First-principles data

r2SCAN+rVV10 gives Mo2S2SeTe (P3m1) (-2% biaxial strain in the (0001) plane) a theoretical band gap of 0.76 eV.

DFT (PBEsol) gives Hf4AgIn3 (I4/mmm) a theoretical band gap of 0.00 eV.

PBEsol+D3(BJ) predicts that BaSrPb2Zn2N4 (Amm2, no. 38) has a theoretical band gap of 0.35 eV.

hybrid DFT (HSE06) gives In3Ga4P6As (R3m) (+1% biaxial strain in the (0001) plane) a theoretical band gap of 1.46 eV.

DFT (PBEsol) gives MgCr3VSe8 (magnesium chromium vanadium selenide) (R3m, no. 160) a theoretical band gap of 0.30 eV.

hybrid DFT (HSE06) predicts that TiAu3 intermetallic (Pmmn, no. 59) has a theoretical band gap of 0.00 eV.

optB88-vdW gives C6H12S2 (P-1) (at 1.5 GPa) a theoretical band gap of 2.17 eV.

SG4 predicts that Yb4SiSe3 (P2/c) (remark: 4f levels left out) has a theoretical band gap of 0.00 eV.

hybrid DFT (HSE06) predicts that Ca2MgCu2 (Immm) has a theoretical band gap of 0.00 eV.

DFT (PBEsol) predicts that IrIn6O12 (iridium indium oxide) (R-3, no. 148) (uniaxial [0001] strain of +0.5%) has a theoretical band gap of 0.00 eV.

BEEF-vdW predicts that La2RhAl4Ge2 (I4/mmm) has a theoretical band gap of 0.00 eV.

HSE12s gives As4S5 (P21/m, no. 11) a theoretical band gap of 2.75 eV.

evGW0@r2SCAN predicts that C2H3AuClN (P21/m, no. 11) (at 1 GPa) has a theoretical band gap of 5.61 eV.

DFT (PBEsol) gives Y2Si2O7 (P21/m) (+6.75% shear strain between [001] and [010]) a theoretical band gap of 5.13 eV.

DFT (PBEsol) predicts that Hf3TaBi2As2 (hafnium tantalum bismuth arsenide) (P3m1, no. 156) (in the unit cell of Hf3ZrBi2As2) has a theoretical band gap of 0.00 eV.

HISS predicts that CrMg3 (I4/mmm) has a theoretical band gap of 0.00 eV.